DFT results

At the DFT-PBEsol level, C3 Si4 Sn7 in R3m shows a V/N of 21 Å³/atom. At the DFT-r2SCAN level, NbPd5Si in P4/mmm shows a density of states within about 0.2 eV of the Fermi energy of 0.765 states/eV per atom, an isotropic shear modulus μ (Hill approximation) of 59.69 GPa, an aggregate Young's modulus Y (VRH) of 162.6 GPa, an elastic tensor component C$_{11}$ of 257.5 GPa, an elastic tensor component C$_{12}$ of 182.3 GPa and an elastic tensor component C$_{13}$ of 152.2 GPa. At the rev-vdW-DF2 level, Cu2 Ga2 S5 in P6$_3$/mmc shows an enthalpy of formation of -0.5 eV/atom. At the TM level, Co2 Ga1 Hf2 Pt2 Zn1 in P-4m2 (+1.5% [110] uniaxial strain) shows a density of states within about 0.2 eV of the Fermi energy of 0.282 states/eV per atom, a spin polarization P close to the Fermi level of 73.40 % and a maximum local spin moment of 1.369 Bohr magnetons. At the DFT-PBEsol level, Al5 In2 P5 Sb2 in R3m (-1.5% [11-20] uniaxial strain) shows a theoretical energy band gap of 0.0 eV. At the DFT-HSE06 level, ordered SrSe$_{0.4}$S$_{0.4}$Te$_{0.2}$ in Immm shows an enthalpy of formation of -2.2 eV/atom. At the DFT-PBEsol level, Cr1 Ru8 in I4/mmm shows a density of states within about 0.2 eV of the Fermi energy of 1.126 states/eV per atom, an isotropic shear modulus μ (Hill approximation) of 182.3 GPa, an aggregate Young's modulus Y (VRH) of 462.5 GPa, an elastic tensor component C$_{11}$ of 620.2 GPa, an elastic tensor component C$_{12}$ of 123.5 GPa and an elastic tensor component C$_{13}$ of 255.3 GPa. According to DFT-r2SCAN, Ni1 Pd1 Sn1 in P4/nmm has a density of states within about 0.2 eV of the Fermi energy of 0.247 states/eV per atom.